Computed values

Q: What does PET-OMat-S (machine-learned potential) give for Ga₇As₆Sb (space group R3m)?
A: The shear modulus (Hill average) is 36.40 GPa, the Young's modulus (Hill average) is 89.89 GPa, the elastic constant C11 is 110.1 GPa, the elastic constant C12 is 32.33 GPa, the elastic constant C13 is 26.18 GPa and the elastic constant C33 is 118.9 GPa.

Q: What does PET-MAD-S 1.6 (machine-learned potential) give for Sn₄C₂AsSe (space group P-6m2)?
A: The shear modulus (Hill average) is 41.22 GPa, the Young's modulus (Hill average) is 106.6 GPa, the elastic constant C11 is 129.8 GPa, the elastic constant C12 is 56.10 GPa, the elastic constant C13 is 58.31 GPa and the elastic constant C33 is 172.5 GPa.

Task: estimate the PET-OMAD-S (machine-learned potential) result for SrCu (space group Pm-3m).
Answer: shear modulus (Hill average) 17.26 GPa, Young's modulus (Hill average) 43.97 GPa, energy relative to the P63/mmc structure 158.1 meV/atom, Poisson's ratio (Hill average) 0.274, longitudinal speed of sound in a polycrystal 3.341 km/s and transverse speed of sound in a polycrystal 1.865 km/s

Task: estimate the PET-OMat-S (machine-learned potential) result for MgIn2GeN4 (space group I-42m).
Answer: shear modulus (Hill average) 66.15 GPa, Young's modulus (Hill average) 169.5 GPa, elastic constant C11 190.3 GPa, elastic constant C12 94.07 GPa, elastic constant C13 106.3 GPa and elastic constant C33 170.2 GPa